## defect chalcopyrite mercury gallium telluride [#82], holes
HSE06 + SOC results
Seebeck coefficient at 900 K and a carrier concentration of 1e+18 cm⁻³: 602 μV/K
Seebeck coefficient at 900 K and a carrier concentration of 1e+19 cm⁻³: 408 μV/K
Seebeck coefficient at 900 K and a carrier concentration of 1e+20 cm⁻³: 234 μV/K
Seebeck coefficient at 900 K and a carrier concentration of 1e+21 cm⁻³: 98 μV/K

## YInTeO₆ [#163], n-type conduction
HSE06 + SOC results
Seebeck coefficient at 900 K and a carrier concentration of 1e+18 cm⁻³: -523 μV/K
Seebeck coefficient at 900 K and a carrier concentration of 1e+19 cm⁻³: -326 μV/K
Seebeck coefficient at 900 K and a carrier concentration of 1e+20 cm⁻³: -148 μV/K